First-principles data

At the PBEsol level, a Mn_Fe center in Fe4VTa [F-43m, No. 216] (1 out of 16) (remark: doubtful) shows an a of 6.574 Å, an average bond length at the dopant site (6 nearest neighbors) of 2.314 Å and a change in cell volume per atom of -0.064 %.